hybrid DFT (HSE06) run on trigonal RbLiSiF6 (P312, no. 149) finished: theoretical electronic band gap = 9.29 eV
DFT (PBEsol) run on tetragonal intermetallic Ag5Au2 (I4/mmm, no. 139), -1% biaxial strain parallel to (100) finished: strain-induced change in total energy = 2.304 meV/atom, direction-averaged in-plane stress σ_ip (positive for tension) = -2.241 GPa